DFT results

Calculations on Cd-doped InSb (F-43m, 9.0×10²⁰ cm⁻³, 6.25% of In sites substituted) (neutral dopant repeated periodically, cell clamped at the dopant-free r2SCAN+rVV10 lattice, SO coupling ignored) with r²SCAN (remark: not checked against measurements) yield an rms hole–defect scattering matrix element of the dopant multiplied by supercell volume Ω, for q = 0.68 Å⁻¹ at 0.27 eV from the valence band maximum of 72 eV Å³.